Calculated properties

Compound	Symmetry	System	Method	Remark	Result
non-crystalline Ga-Zn oxide of metal composition Ga:Zn = 1:5	-	O atom (neighbours Ga at 1.86 Å (which has 5 O), Ga at 1.90 Å (4 O), Zn at 2.04 Å (4 O), Zn at 2.17 Å (4 O)), pristine, quenched model 6	DFT (r2SCAN)	not checked against measurements; a learned potential made the glass	initial-state contribution to the O 1s binding energy shift from the average over O atoms in the defect-free film 0.77 eV
beta-Si3N4	-	complex formed by C substituting for Si and Ti substituting for Si (CSi–TiSi), charge -1, spin 1/2, about Cs symmetry, nucleus: Ti with 5 N at 1.93 to 2.42 Å, part of the defect and with the most spin	r2SCAN on HSE06 geometries	-	∫(ρ↑ − ρ↓) dV over the atom's Voronoi cell 0.842 electrons
low-density a-InGaZnO4 model with ρ = 5.53 g·cm⁻³	-	O atom (bonded to 2 In and 1 Ga; 3.10 Å from the defect) at an O vacancy holding one H (charge -1; as H on metal; the missing O was bonded to 3 In and 1 Zn; nearest metals Zn at 2.1 Å, In at 2.3 Å, In at 2.5 Å, In at 2.5 Å and In at 2.8 Å)	LAK on r2SCAN geometries	such values missed their lab check; a learned potential made the glass; it may ionize in a larger cell; metals trap two of the electrons, and in HSE06 such forms are almost never as stable as charge +1	oxygen-17 quadrupolar coupling C_Q 4.76 MHz
amorphous In-Ga oxide (In:Ga = 1:2)	-	Ga atom (neighbours O at 1.83, 1.89 and 1.90 Å; H at 1.57 Å; nearest metal Ga at 3.12 Å; 1.57 Å from the defect) at interstitial H (charge -1; as H on metal; nearest metals Ga at 1.6 Å, Ga at 2.2 Å, Ga at 2.6 Å, In at 2.8 Å and Ga at 3.1 Å)	DFT (r2SCAN)	not checked against measurements; a learned potential made the glass; usually not the lowest form at this charge; without the cell's charged background, about 0.2 eV higher per unit of positive charge; with the core hole its sign may differ	initial-state contribution to the Ga 1s binding energy shift from the average over Ga atoms in the defect-free film -0.38 eV; initial-state Ga 1s core-level binding energy shift relative to the same atom in the defect-free structure -0.22 eV
clean Si(001)-2×1	-	reaction NH3(g) → NH2* + H* (dissociative adsorption) at neighbouring atoms of two dimers in one row (bare Si and bare Si), 2.36 nm² cell	transition-state theory on rev-vdW-DF2//r2SCAN+rVV10	r2SCAN+rVV10 missed its lab check on barriers; a state with two lone dangling bonds may have a lower, spin-polarized form	log10 of the reaction rate per free site in s⁻¹ from the gas at 1 Torr and 1000 °C 4.7; common logarithm of the rate constant in s⁻¹ for the adsorbed reactant to cross the barrier at 400 °C 7.5; common logarithm of the rate constant in s⁻¹ for the adsorbed reactant to cross the barrier at 600 °C 8.7; common logarithm of the rate constant in s⁻¹ for the adsorbed reactant to cross the barrier at 800 °C 9.4; common logarithm of the rate constant in s⁻¹ for the adsorbed reactant to cross the barrier at 1000 °C 9.9
polar o-HfO2 co-doped on the cation sublattice with Al (9.38%) and V (9.38%)	-	unstressed, disorder represented by a single Hf26Al3V3O64 quasirandom cell	r2SCAN+rVV10	-	average Bader charge per Al atom 2.59 e; average Bader charge per Hf atom 2.73 e; average Bader charge per V atom 2.36 e; average Bader charge per O atom -1.34 e
the reactant complex of the gas-phase protolysis MoF5 + (CH3)3CNH2 → Mo((CH3)3CNH)F4 + HF	-	doublet	ωB97M-V//ωB97X-D3(BJ)	not checked against measurements	enthalpy minus the summed enthalpies of the isolated reactants, all at 298 K -152.4 kJ/mol
InAlP2 (P-4m2) with Si on 3.12% of the P sites (6.8×10²⁰ cm⁻³)	-	ordered alloy, periodic array of neutral dopants, at the undoped r2SCAN lattice, no spin-orbit coupling	TASK on r2SCAN geometries	not checked against measurements; its carriers are neither clearly free nor bound; the valence band edge is ill-defined	calculated average position of the spin-minority impurity-derived gap band with respect to the valence band top 0.36 eV; calculated offset from the valence band maximum to the lower edge of the minority-spin in-gap dopant band 0.23 eV; calculated E_top − E_VBM of the minority-spin in-gap impurity band 0.53 eV; occupation of the minority-spin impurity band in the band gap 1 %; proportion of the impurity-induced minority-spin gap states residing on silicon 19 %; projection of the spin-down (minority) in-gap impurity band onto the atoms adjacent to Si 26 %
subsurface interstitial S under the Si-terminated hexagonal MoSi2(10-11) surface	-	1.4 S atoms/nm², most stable site 2.15 to 4.3 Å deep	rev-vdW-DF2	this method missed its lab check on pure metals; metastable, as a structure with a displaced host atom lies over 1 eV lower	S incorporation energy referenced to gaseous H2S minus H2 (negative means exothermic) 5.48 eV; energy relative to the adsorbed state S* 7.10 eV
monoclinic HfO2	P21/c	Si on Hf's site next to Ta on Hf's site, in its lowest form at each charge	DFT (r2SCAN)	not checked against measurements	minimum principal component of the elastic dipole tensor, charge state +1, Fermi level at the valence band maximum (positive for expansion) -20.6 eV; middle principal elastic dipole moment at charge +1, Fermi level at VBM (sign convention: positive expands the crystal) -3.0 eV; highest elastic dipole principal value for the defect with charge +1, Fermi level at the top of the valence band (expansion positive) 0.3 eV
amorphous multicomponent oxide with In, Ga and Zn cations in a mole ratio of 2:1:3	-	random O atom, defectless	r2SCAN with half a core hole	such values missed their lab check; a learned potential made the glass	mean O K-edge centroid energy for 56 sites (528–548 eV window, 1 eV broadening, calibrated against the experimental ZnO peak) 538.70 eV; O K-edge absorption centroid (528–548 eV, 1 eV broadening, calibrated to the measured ZnO peak, minimum over 56 sites) 537.93 eV; max E_centroid across 56 sites for O K-edge XAS (528–548 eV, 1 eV broadening, calibrated on the measured ZnO peak) 539.42 eV; 1σ of the O K-edge XANES centroid (N = 56 sites) 0.32 eV; site-averaged O K-edge NEXAFS centroid for the 3 atoms with a first coordination shell of 1 Ga and 2 Zn (528–548 eV window, 1 eV broadening, calibrated to the experimental peak position of ZnO) 538.98 eV; site-averaged O K-edge NEXAFS centroid for the 3 atoms with a first coordination shell of 1 Ga and 3 Zn (528–548 eV window, 1 eV broadening, calibrated to the experimental peak position of ZnO) 538.77 eV
cubic Sc2O3	Ia-3	Zr on Sc's site next to interstitial H, in its lowest form at each charge	hybrid DFT (HSE06)	the pair may not be bound; not checked against measurements	(0/2−) level relative to the valence band maximum 5.48 eV; pressure derivative of the (0/-2) level position above the valence-band maximum 20 meV/GPa; ∂(E_CBM − ε(0/-2))/∂P -11 meV/GPa
orthorhombic TiSi2	Cmcm	suspended 1.47 nm diameter [100]-oriented nanowire, 42-atom Ti14Si28 repeat unit, axial transport at 300 K	PBEsol on rescaled r2SCAN geometries	not checked against measurements; functionals differ widely on its moments; its moments gain little, and may vanish with more k-points	conductance in the ballistic limit 6.48 G₀; area-specific ballistic conductance G_bal/A 0.301 ×10¹⁵ S/m²; per-area ballistic conductance ratio (G/A)/(G/A)_bulk 0.796; conductivity ratio σ/σ_bulk assuming equal, constant relaxation times 0.292
Rh	Fm-3m	Ti-O pair (Ti on Rh's site and interstitial O), 108-site supercell	PBEsol on rescaled r2SCAN geometries	not checked against measurements; the interaction reaches far, so further shells and periodic images may matter	maximum binding energy among the configurations examined (attraction positive) 0.848 eV
hexagonal La2O3	P-3m1	Hf on La's site next to interstitial H, charge +2, C1 symmetry	HSE06 at r2SCAN's lattice	-	d(H–O) at the defect 0.984 Å; d(H···O) from the defect H to the closest acceptor it faces 1.671 Å
antipolar o-Hf0.5Zr0.5O2 (Pbca) with 12.5% Y cation substitution compensated by 3.12% vacancies on the O sublattice	-	in-plane lattice fixed to the polar phase's (001) plane at -2% biaxial strain, most stable orientation of this phase, one Hf14Zr14Y4O62 special quasirandom structure	HSE06 on r2SCAN+rVV10 geometries	not checked against measurements	calculated band gap E_g (counting any defect levels) 5.36 eV
Ca/Nb co-doped tetragonal HfO2 (P42/nmc) with 6.25% Ca and 12.5% Nb on the cation sites	-	unstressed, disorder represented by a single Hf26Nb4Ca2O64 quasirandom cell	r2SCAN+rVV10	the tetragonal cell is distorted, and is tetragonal only on average; the cell is held, and may deform if free	average transverse effective charge Z*_T of Nb 6.19 e; average transverse effective charge Z*_T of Hf 5.29 e; average transverse effective charge Z*_T of Ca 2.54 e; average transverse effective charge Z*_T of O -2.61 e
free-standing rutile (P42/mnm) TiO2(001) slab with 10 cation layers	-	each face: 2 O sites substituted by 2 Cl per site, 2×2 cell, 84 Å²	PBEsol on r2SCAN+rVV10 geometries	not checked against measurements; these methods wrongly put other TiO2 phases below rutile	E_rel (ref. bulk P42/mnm rutile + free HCl + free H2O, T = 0 K) 192.3 meV per cation
hydroxylated α-Al2O3(0001) with a bridging OH density of 15.3 nm⁻²	-	band of the O-H stretch of weakly hydrogen-bonded OH bonded to two Al (the higher in wavenumber of 2 such; one mode per cell) at the reacting site before the step O-H* + O-SiMe2(NMe2)* → (O)2SiMe2* + HNMe2 (earlier: SiMe2(NMe2)2 binds at O-H and loses NMe2 as HNMe2), cell area 1.4 nm²	rev-vdW-DF2	-	mean internuclear distance r of the bonds taking part in the stretch 0.966 Å
gaseous WOI2	-	name: diiodooxotungsten	binary-encounter-Bethe (BEB) theory on G0W0 levels//ωB97X-D3(BJ)	not checked against measurements	electron-impact ionization rate constant (Maxwellian EEDF, T_e = 2 eV) 8e-16 m³/s; electron-impact ionization rate constant (Maxwellian EEDF, T_e = 3 eV) 5.8e-15 m³/s; electron-impact ionization rate constant (Maxwellian EEDF, T_e = 5 eV) 3.3e-14 m³/s; electron-impact ionization rate constant (Maxwellian EEDF, T_e = 10 eV) 1.5e-13 m³/s
gaseous GaH(OH2)	-	name: aquahydridogallium	binary-encounter-Bethe (BEB) theory on G0W0 levels//ωB97X-D3(BJ)	not checked against measurements	electron-impact ionization rate constant (Maxwellian EEDF, T_e = 2 eV) 8.1e-16 m³/s; electron-impact ionization rate constant (Maxwellian EEDF, T_e = 3 eV) 4e-15 m³/s; electron-impact ionization rate constant (Maxwellian EEDF, T_e = 5 eV) 1.7e-14 m³/s; electron-impact ionization rate constant (Maxwellian EEDF, T_e = 10 eV) 6.4e-14 m³/s
bixbyite-structure In2O3(111) fluorinated to 3.4 F per nm²	-	ligand transfer F* + Al(C2H5)3 → C2H5* + AlF(C2H5)2, which hands C2H5 to a top In atom (originally bonded to 3 O and 3 F), 1.78 nm² surface cell	RPBE//r2SCAN+rVV10	r2SCAN+rVV10 missed its lab check on barriers; a higher saddle may lie on the way; a lower path may exist; the barrier may be largely the molecule's release from another site	transition-state energy vs. reactants at infinite separation 1.03 eV; reverse barrier from the adsorbed products 1.47 eV
non-crystalline In-Ga oxide of metal composition In:Ga = 2:1	-	O atom (neighbours Ga at 1.84 Å (which has 3 O), In at 2.09 Å (5 O), In at 2.13 Å (6 O); 3.39 Å from the defect) at an O vacancy holding one H (charge -1; as H on metal; the missing O was bonded to 2 In and 2 Ga; nearest metals In at 1.9 Å, Ga at 1.9 Å, Ga at 2.1 Å, In at 2.6 Å and Ga at 3.5 Å)	DFT (r2SCAN)	such values missed their lab check; a learned potential made the glass; metals trap two of the electrons, and in HSE06 such forms are almost never as stable as charge +1	oxygen-17 quadrupolar coupling C_Q 4.37 MHz; EFG asymmetry parameter η 0.07
non-crystalline In-Zn oxide of metal composition In:Zn = 1:2	-	O atom (bonded to 2 In and 2 Zn; 3.08 Å from the defect) at interstitial H (charge -1; as H on metal; nearest metals Zn at 1.6 Å, Zn at 1.7 Å, In at 2.8 Å, Zn at 2.8 Å and Zn at 3.3 Å)	LAK on r2SCAN geometries	such values missed their lab check; a learned potential made the glass; usually not the lowest form at this charge	oxygen-17 quadrupolar coupling C_Q 2.92 MHz
protonolysis reaction Ti(CH3O)3I(g) + CH3OH(g) → Ti(CH3O)4(g) + HI(g)	-	-	CCSD(T)//ωB97X-D3(BJ)	the same calculation in ωB97M-V missed its lab check on transition metals' reaction enthalpies	ΔH of reaction at 298 K 30.0 kJ/mol
amorphous In-Ga-Zn oxide (In:Ga:Zn = 2:3:1)	-	O atom (bonded to 2 Ga and 1 Zn; 3.51 Å from the defect) at an O vacancy (charge +2; the missing O was bonded to 1 In, 1 Ga and 1 Zn; nearest metals Zn at 1.7 Å, Ga at 1.9 Å, In at 2.3 Å, Ga at 3.5 Å and Ga at 3.8 Å)	DFT (r2SCAN)	such values missed their lab check; a learned potential made the glass	oxygen-17 quadrupolar coupling C_Q 6.10 MHz; EFG asymmetry parameter η 0.20
YAl3N4	Cm	Au on Y's site, an ordered alloy	r2SCAN with HSE06 band edges	-	minimum stable charge state -2 e
m-ZrO2	-	native Zr interstitial (Zr_i), net spin moment: 1 μB for charge +1, 0 μB for charge 0	DD-r2SCAN + one-dimensional multiphonon theory with HSE06 coupling	near or past the s-wave limit, so it only shows fast capture; such values missed their lab check badly, and real capture can be far faster	electron capture cross-section σ_n at room temperature via direct multiphonon emission, defect charge q = +1 before capture 1.4e-13 cm²
the third transition state in the aqueous cleavage of the Si-Si bond of Si(OH)3-SiH(SiH3)2 (a cluster model of silicon) by water	-	3 further explicit waters, in pure water, associative path; at this point: H transfer	ωB97M-V/SMD//B3LYP-D4	-	charge of the central Si in Knizia's intrinsic atomic orbital scheme 1.96 e; charge of the departing Si atom in the intrinsic atomic orbital basis -0.32 e
excess nitrogen atom in a-Ru80P20	-	one structural model, energetically preferred site, distances to Ru: 1.91, 1.91, 1.95, 1.99 Å	DFT (r2SCAN)	a learned potential made the glass	vibrational frequency ν_min of N (lowest of 3 modes, fixed host) 457 cm-1; ν_2 of N (fixed host, ν_1 ≤ ν_2 ≤ ν_3) 554 cm-1; nitrogen vibrational wavenumber in the fixed host (highest of three modes) 747 cm-1
GaN	P63mc	ordered alloy with scandium at a site fraction x = 1/8 on the gallium sublattice, B4 parent lattice, cell formula Ga7ScN8, cell symmetry P3m1, total charge 0, tensile axis [0001], uniaxial stress conditions	DFT (PBEsol)	not checked against measurements; earlier instabilities weren't tested	tensile σ_ideal (first true-stress peak) 29.6 GPa; engineering strain at the peak of the tensile stress–strain curve 13.8 %; relative change in theoretical tensile strength σ_th vs. the pure host -11.8 %
otherwise adsorbate-free Si(001)-(2×1) capped by one monolayer of Ge	-	reaction AsH2* → AsH* + H* (decomposition of an adsorbed fragment; the group's H moves to a surface Ge atom that is two bonds from its site, and its As atom bonds to a surface Ge atom that is two bonds from its site) at the two atoms of one dimer (Ge-AsH2 and Ge-H), 2.36 nm² surface cell	r2SCAN+rVV10	a bare dimer is flat rather than buckled in some state; a state with two lone dangling bonds may have a lower, spin-polarized form	bond distance of the new H-Ge bond in the product state 1.53 Å; bond distance of the new As-Ge bond in the product state 2.56 Å